Calculated properties

crystal  system  method  remark  log10 of the uptake rate on oxidised W over that on SiO2 at 150 °C
amorphous WO3 with 4.1 OH per nm² (a model of tungsten's native oxide) versus amorphous SiO2 with 4.1 OH per nm²  initial uptake of tricarbonyl(trimethylenemethane)ruthenium after the inhibitor butylphosphonic acid (100 Pa; a layer with a one-molecule gap in each cell wherever it stays), precursor at 10 Pa  transition-state theory on HSE06-D3(BJ)//r²SCAN+rVV10 (no better than guessing on published processes)  r2SCAN+rVV10 missed its lab check on sticking probabilities; first steps on ideal surfaces, not a film's selectivity; one patch of a glass that a learned potential made; the reference surface relaxed to a lower form; the slab has a lower form; this approach missed its lab check on selectivity; uptake on SiO2 may be too high; uptake on oxidised W is rough  14.6